First-principles data

When the H-N pair (interstitial H and interstitial N) in CuAl2 in I4/mcm (θ phase structure, 96-site supercell) is calculated with r2SCAN (remark: not checked against measurements; only an order of magnitude, with no vibrational entropy), the log10 of the equilibrium association constant K = [XY]/([X][Y]) in dilute solution at 100 °C (pair and free-solute concentrations per host atom) is 2.6 and the log10 of the equilibrium association constant K = [XY]/([X][Y]) in dilute solution at 400 °C (pair and free-solute concentrations per host atom) is 1.9.
We ran PBEsol on rescaled r²SCAN geometries on interstitial C paired with Mg substituting for Cu in copper in No. 225 (108-site supercell) (remark: not checked against measurements; only an order of magnitude, with no vibrational entropy) and found that its log10 of the equilibrium association constant K = [XY]/([X][Y]) in dilute solution at 100 °C (pair and free-solute concentrations per host atom) is 2.9 and its log10 of the equilibrium association constant K = [XY]/([X][Y]) in dilute solution at 400 °C (pair and free-solute concentrations per host atom) is 2.1.
When the C-C pair (interstitial C) in Ru in P63/mmc (96-site supercell) is calculated with r2SCAN (remark: not checked against measurements; may not be converged with the cell's size; may not be converged with the k-mesh; only an order of magnitude, with no vibrational entropy), the log10 of the equilibrium association constant K = [XY]/([X][Y]) in dilute solution at 100 °C (pair and free-solute concentrations per host atom) is 0.4 and the log10 of the equilibrium association constant K = [XY]/([X][Y]) in dilute solution at 400 °C (pair and free-solute concentrations per host atom) is 0.2.
We ran RPBE on rescaled r²SCAN geometries on interstitial N paired with Al substituting for Ir in iridium in No. 225 (108-site supercell) (remark: not checked against measurements; the interaction reaches far, so further shells and periodic images may matter; only an order of magnitude, with no vibrational entropy) and found that its log10 of the equilibrium association constant K = [XY]/([X][Y]) in dilute solution at 100 °C (pair and free-solute concentrations per host atom) is 6.9 and its log10 of the equilibrium association constant K = [XY]/([X][Y]) in dilute solution at 400 °C (pair and free-solute concentrations per host atom) is 4.1.